We ran r2SCAN meta-GGA on Fe on La's site in hexagonal La2O3 (P-3m1) and found that its Bader charge on Fe for defect charge state q = +3 is 1.90 e, its Bader charge on Fe for defect charge state q = +2 is 1.85 e, its Bader charge on Fe for defect charge state q = +1 is 1.79 e, its Bader charge on Fe for defect charge state q = 0 is 1.71 e, its Bader charge on Fe for defect charge state q = -1 is 1.28 e and its Bader charge on Fe for defect charge state q = -2 is 0.76 e.

We ran r2SCAN+rVV10 + SOC on Al interstitial inside the layer of free-standing monolayer 2H-MoSe2 (remark: the same atoms are lower as another defect; its charges may be different centres; such values missed their lab check) and found that its donor level (+1/0) above Ev is 0.16 eV, its donor ionization energy (+1/0) is 1.30 eV, its (+1/0) transition level referenced to vacuum is -5.32 eV, its acceptor ionization energy (0/−1) is 0.90 eV, its acceptor level (0/−1) below Ec is 0.56 eV and its (0/-1) transition level referenced to vacuum is -4.58 eV.

When an O atom (neighbours Zn at 1.88 Å (which has 4 O), Zn at 1.94 Å (5 O), Zn at 1.98 Å (4 O), Zn at 2.01 Å (4 O)) in a-InZnO (In:Zn = 1:5) (defect-free, quenched sample 4, 1 eV broadening, energy scale calibrated to ZnO's measured peak) is calculated with r2SCAN with a full core hole (remark: such values missed their lab check; a learned potential made the glass), the leading-edge position of the O K-edge XAS at σ_abs = 0.25 Mb is 532.05 eV, the normalized first moment of the O K-edge XAS spectrum over 528–548 eV is 538.89 eV, the E_peak (O K-edge XAS, peak 1 of 4) is 533.7 eV, the O K-edge absorption peak energy (2nd of 4 peaks) is 537.4 eV, the energy position of peak 3 of 4 in the O K-edge absorption spectrum is 540.2 eV and the 4th peak energy in O K-XANES (of 4 peaks) is 545.1 eV.

We ran r2SCAN+rVV10 on Ru(C5H5)2/GaSb(110) (clean surface) (coverage 0.63 per nm², intact) (remark: this method missed its lab check) and found that its adsorption energy E_ads (negative = exothermic) is -0.67 eV.

When the band of the rock of CH3 bonded to In (the higher in wavenumber of 2 such; 2 modes per cell) at the reacting site after the step O-H* + InMe3 → O-InMe2* + CH4 on hydroxylated monoclinic HfO2(-111) with terminal and bridging OH densities of 2.3 and 2.3 nm⁻² respectively (1.3 nm² cell) is calculated with DFT (PBEsol) (remark: such values missed their lab check in r2SCAN+rVV10; another conformer than in r2SCAN+rVV10; noisy force constants; the product may have lower forms), the intensity-weighted band center in the harmonic approximation is 705 cm⁻¹.

We ran PBEsol on rescaled r2SCAN geometries on the Ta_Mo-H_i pair in Mo (Im-3m) (108-site supercell) (remark: not checked against measurements) and found that its maximum binding energy among the configurations examined (attraction positive) is 0.050 eV.

We ran HSE06 hybrid DFT on Co on the Si site (CoSi) in zincblende SiGe (an ordered alloy, charge -2, spin 3/2, about Td symmetry, nucleus: Si with 4 Ge at 2.39 to 2.41 Å, 3.92 Å from the atom with the most spin, mean of 12 alike) (remark: rough, as it's sensitive to the k-mesh; the isotropic part lacks core polarization) and found that its ²⁹Si principal hyperfine coupling constant (smallest in magnitude) is -5.03 MHz, its middle principal silicon-29 HFC value by magnitude is -5.04 MHz and its largest-magnitude principal component of A(²⁹Si) is -6.66 MHz.

We ran LC-ωPBE-D3(BJ)/SMD//B3LYP-D4 on Si–N bond cleavage in Si(NH2)(OH)2-NH2 (a silicon nitride cluster model) by HF2⁻ with NH4⁺ in aqueous solution (3 further explicit waters, etchant at 1 mol/L, its parts already together, associative path) (remark: this method missed its lab check) and found that its ΔG of the reactant complex vs. separated reactants (25 °C) is 0.1 kJ/mol, its G(TS1) − G(separated reactants) for Si–F formation at 25 °C is 23.9 kJ/mol, its Gibbs energy of the addition intermediate at 25 °C measured from the isolated reactants is -35.7 kJ/mol, its ΔG‡(TS2) with respect to the separated reactants for Si–N bond scission at 25 °C is -13.0 kJ/mol and its Gibbs free energy of the product complex relative to the separated reactants at 25 °C is -40.0 kJ/mol.

When a Cr–Au defect pair (Cr_i–Au_Si) in Si (charge 0, spin 3/2, about C3v symmetry, nucleus: Si with 4 Si at 2.32 to 2.36 Å, 6.0 Å from the atom with the most spin, mean of 3 alike) is calculated with DD-PBE0 on HSE06 geometries (remark: may be spin-contaminated; sensitive to the k-mesh), the ∫(ρ↑ − ρ↓) dV over the atom's Voronoi cell is -0.014 electrons.

When a Cd–Al defect pair (CdGa–AlGa) in GaN (charge 0, spin 1/2, about Cs symmetry, nucleus: Ga with 4 N at 1.94 to 1.95 Å, 3.52 Å from the atom with the most spin) is calculated with r2SCAN on HSE06 geometries, the ⁶⁹Ga quadrupole coupling constant is -1.21 MHz and the ∫(ρ↑ − ρ↓) dV over the atom's Voronoi cell is -0.002 electrons.

We ran optB88-vdW//rev-vdW-DF2 on *Si3H8 decomposition to *SiH3SiH2 + *SiH3 over the Si-terminated (110) facet of Mo3Si already covered by 5.9 I adatoms per nm² (1.35 nm² cell) (remark: the same calculation in rev-vdW-DF2 missed its lab check on clean surfaces' barriers; an adsorbed state may be short-lived; the layer rearranges into a higher form than its reference, and a lower one may exist; no saddle, and the path may rise further) and found that its proposed-path peak energy vs. separately adsorbed products is 0.86 eV.

When an O atom (bonded to 3 La at 2.29 to 2.57 Å; 2.2 Å from the defect's centre; 5.2 Å into the amorphous La2O3 from the interface) at an O vacancy (charge +2; 3.5 Å into the amorphous La2O3 from the interface) in a stack of non-crystalline La2O3 layer over a non-crystalline HfO2 underlayer is calculated with HSE06 hybrid DFT (remark: one small model of the interface; includes a wider rearrangement of the stack), the IAO atomic charge of oxygen in the electronic ground state is -0.77 e.